DFT results

Ni2RhGa intermetallic (P4/mmm, #123); r2SCAN; ε_1 at 633 nm: -2.1; imaginary part of the dielectric function at 633 nm: 22
scandium iridium germanide (Sc3IrGe3) (Cmcm, #63); r2SCAN; ε_1 at 633 nm: 4.3; imaginary part of the dielectric function at 633 nm: 15
Y2Co2Ag intermetallic (P4/mbm, #127); r2SCAN; ε_1 at 633 nm: -2.9; imaginary part of the dielectric function at 633 nm: 17
Sc4Ir5Ga intermetallic (P4/mmm, #123); r2SCAN; ε_1 at 633 nm: -2.9; imaginary part of the dielectric function at 633 nm: 16